First-principles data

Within DFT (r2SCAN), a (0001) slab of Li₅In₄ (P3̄m1) (8.8 Å thick film) (remark: doubtful: it includes the strain energy of another functional's geometry) is found to have a surface energy of 0.61 J/m2.